According to r2SCAN, an orthorhombic YBO₃(110) slab (Cmcm, No. 63) (O-terminated, with B and Y₂BO₅ beneath) has a specific surface energy of 0.80 J m⁻².

According to r2SCAN with HSE06 band edges, Mn on Ge's site in CdGeN2 (I-42d) has an emission FWHM at 300 K for electron capture in charge state +2 of 0.42 eV.

At the r2SCAN+rVV10 with HSE06 band edges level, orthorhombic Ag₂SnTeSe₂ (Cmc2₁, No. 36) shows a p-type pinning level above the valence band edge of -0.16 eV and an n-type doping limit (E_CBM − E_F) of -0.04 eV.

According to HSE06, a pair made of the nitrogen vacancy and a substitutional indium impurity at the gallium site (VN–InGa) in gallium nitride (GaN) has a pairing energy (In(Ga)[0] + V(N)[+3] ⇌ (In(Ga)-V(N))[+3], > 0 is attractive) of 0.04 eV, a pairing energy (In(Ga)[0] + V(N)[+2] ⇌ (In(Ga)-V(N))[+2], > 0 is attractive) of 0.47 eV, a pairing energy (In(Ga)[0] + V(N)[+1] ⇌ (In(Ga)-V(N))[+1], > 0 is attractive) of 0.78 eV and a pairing energy (In(Ga)[0] + V(N)[0] ⇌ (In(Ga)-V(N))[0], > 0 is attractive) of 0.83 eV.

At the r2SCAN level, a dilute Te impurity in tetragonal dysprosium ruthenium silicide (DyRu₂Si₂) (I4/mmm, No. 139) (remark: it replaces Si) shows a heat of solution ΔH_sol at the solubility limit of 1.38 eV and a solute-induced volume change of 8.6 Å³ per solute atom.

According to r2SCAN+rVV10, the (110) surface of Ga2TeSe2 (I41md) (ending in half a plane of Se over Ga) has a Se surface-atom displacement along the outward normal, referenced to the slab center of 0.03 Å.

According to r2SCAN, an orthorhombic BiF₃(010) slab (F-terminated, with BiF beneath) has a specific surface energy of 0.53 J m⁻².

At the r2SCAN level, a tetragonal BeZnSi₂P₄(110) slab (I-4, No. 82) (BeSiP₂-terminated, with ZnSiP₂ beneath and, on the other side, ZnSiP₂-terminated, with BeSiP₂ beneath) shows an average surface formation energy of 1.07 J m⁻², an unoccupied surface-state position below the conduction band edge of 0.70 eV and a mean tensile surface stress averaged over in-plane directions of 0.8 N/m.

According to r2SCAN with HSE06 band edges, Nd on Mg's site in MgS (R3m) (site 3a at 0 0 0.22) (remark: further charges may be stable) has a number of unpaired electrons outside 4f shells in charge state +1 of 0.00 and a number of unpaired electrons outside 4f shells in charge state 0 of 1.

At the r2SCAN+rVV10 level, PdCr3Te8 (R-3m) shows a net moment μ_net of the free-standing layer of 8.09 μB per formula unit, a monolayer thickness between outermost atomic centers of 3.34 Å, a lattice strain on going from bulk to free-standing monolayer of -2.7 %, a center-to-center distance between adjacent layers in the bulk of 6.37 Å and a nearest atom-pair distance across the interlayer gap of 3.91 Å.

At the HSE06 level, a substitutional magnesium impurity at the yttrium site (MgY) in monoclinic KBaYSi₂O₇ (P2₁/c, No. 14) (remark: further charges may be stable) shows an ε(0/-1) − E_v of 0.86 eV and an E_c − ε(0/-1) of 5.63 eV.

According to r2SCAN+rVV10 with HSE06 band edges, a substitutional silicon impurity at the aluminum site (SiAl) in rhombohedral ordered In₀.₅Al₀.₅Sb (R3m, No. 160) has a spectral width of the emission at T = 300 K (h⁺ capture, initial q = 0) of 0.21 eV.

At the HSE06 level, interstitial titanium (Tiᵢ) diffusion in indium phosphide (InP) (charge state +2, unpaired electrons: 2) shows a migration energy barrier for 3D percolation of 1.11 eV.

According to r2SCAN, a tetragonal La₃Ni₂B₂N₃(110) slab (I4/mmm, No. 139) (terminated by half a plane of Ni, with La₃B₂N₃ beneath) has a tensile surface stress τ averaged over in-plane directions of 1.2 N/m.

At the r2SCAN with HSE06 band edges level, a substitutional chlorine impurity at the oxygen site (Cl(O)) in monoclinic zinc vanadium oxide (Zn₄V₂O₉) (P2₁, No. 4) (site at 0.01 0.18 0.08, multiplicity 2, Wyckoff letter a) shows an ε(+1/0) − E_v of 2.85 eV and an E_c − ε(+1/0) of 1.14 eV.

According to r2SCAN, a tetragonal Si₃C(100) slab (P-4m2, No. 115) (terminated by 2 Si, with SiC beneath and, on the other side, SiC-terminated, with 2 Si beneath) has an average surface formation energy of 1.29 J m⁻² and a mean tensile surface stress averaged over in-plane directions of 1.1 N/m.

According to r2SCAN+rVV10 with HSE06 band edges, interstitial H in CuGaTeSe (Cc) (in the growth that favours it most) (remark: further charges may be stable) has a defect formation energy at the valence band maximum (q = +1) of 1.37 eV and a defect formation energy at the valence band maximum (q = -1) of 2.69 eV.

According to r2SCAN+rVV10, a triclinic SnSO₄(011) slab (P-1, No. 2) (Sn-terminated, with 2 O beneath) has a specific surface energy of 0.32 J m⁻².

According to r2SCAN, a tetragonal intermetallic Fe₄Pt(101) slab (I4/m, No. 87) (Fe-terminated, with Fe and Pt beneath) has a Fe magnetic moment (topmost sites, within atomic spheres) of 3.19 μ_B and a Pt magnetic moment (topmost sites, within atomic spheres) of 0.44 μ_B.

According to r2SCAN, a hexagonal BaSnSi₃O₉(11-20) slab (P-6c2, No. 188) (terminated by half a plane of Si₂O₄, with O beneath) has an O surface-atom displacement along the outward normal, referenced to the slab center of -0.05 Å and a Si surface-atom displacement along the outward normal, referenced to the slab center of -0.70 Å.

At the r2SCAN with HSE06 band edges level, a substitutional lanthanum impurity at the barium site (LaBa) in monoclinic BaSc₂Si₃O₁₀ (P2₁/m, No. 11) shows a number of singly occupied orbitals in the +1 charge state of 0.00, a number of singly occupied orbitals in the 0 charge state of 1 and a number of singly occupied orbitals in the -1 charge state of 2.

According to r2SCAN, Zn2PN3 (Cmc21) has an energy above the ground-state hull of 0.0 meV/atom, a crystal binding energy relative to isolated atoms of 4.00 eV per atom and a crystallographic density D_x of 5.40 g/cc.

According to HSE06, a tantalum interstitial defect (Taᵢ) in beta-Si₃N₄ has an ε(+3/+2) − E_v of 0.65 eV, an E_c − ε(+3/+2) of 5.12 eV, an ε(+2/+1) − E_v of 3.10 eV, an E_c − ε(+2/+1) of 2.67 eV, an ε(+1/0) − E_v of 3.73 eV and an E_c − ε(+1/0) of 2.03 eV.

According to HSE06, a substitutional sulfur impurity at the oxygen site (SO) in NiAs-type BaO (P6₃/mmc, No. 194) has an ε(+2/0) − E_v of 0.82 eV and an E_c − ε(+2/0) of 2.98 eV.

According to HSE06, a wurtzite-stannite Cu₂ZnGeS₄(110) slab (Pmn2₁, No. 31) (ZnS-terminated, with CuS beneath, from the bulk band edges) has a CBM depth below vacuum of 3.73 eV.

According to r2SCAN, the (120) surface of Cu2MgSiS4 (Pmn21) (ending in CuS over Mg, S and S) has a specific surface energy of 0.36 J m⁻².

According to r2SCAN, interstitial calcium (Caᵢ) diffusion in monoclinic hafnium oxide (HfO₂) (P2₁/c, No. 14) (monoclinic, charge state +2) has a migration energy barrier E_m parallel to the (-1 0 2) plane of 2.33 eV and an upper bound on the 3D migration barrier of 2.65 eV.

At the r2SCAN with HSE06 band edges level, a substitutional carbon impurity at the nitrogen site (CN) in tetragonal MgGeN₂ (I-42d, No. 122) (Δμ from equilibrium with the host's decomposition products) shows a defect formation energy at the valence band maximum (q = +3) of 1.47 eV, a defect formation energy at the valence band maximum (q = +2) of 2.33 eV, a defect formation energy at the valence band maximum (q = +1) of 2.26 eV, a defect formation energy at the valence band maximum (q = 0) of 2.92 eV and a defect formation energy at the valence band maximum (q = -1) of 4.98 eV.

At the r2SCAN+rVV10 with HSE06 band edges level, a substitutional barium impurity at the potassium site (BaK) in monoclinic C₁₂H₁₆CaK₂N₁₂O₁₆ (C2/m, No. 12) (remark: further charges may be stable) shows a number of singly occupied orbitals in the +1 charge state of 0.00 and a number of singly occupied orbitals in the 0 charge state of 1.

At the HSE06 level, tetragonal manganese iron sulfide (MnFeS₂) (P-4m2, No. 115) shows a theoretical band gap energy E_g of the free-standing monolayer of 2.69 eV.

According to r2SCAN, a cubic intermetallic ScRhZn₄(100) slab (F-43m, No. 216) (terminated by half a plane of Rh, with 2 Zn beneath, from the bulk band edges) has an ionization energy of 4.31 eV.

At the r2SCAN+rVV10 level, a dilute La impurity in hexagonal niobium telluride (Nb₃Te₄) (P6₃/m, No. 176) (remark: it replaces Nb) shows a heat of solution ΔH_sol at the solubility limit of 2.56 eV and a solute-induced volume change of 25.0 Å³ per solute atom.